Computed values

At the DFT (r2SCAN) level, Pt10LiPdAg4 (#65) shows a Pt5PdAg2–Pt5LiAg2 mixing energy (I4/mmm endmembers as reference) of -5.129 meV/atom.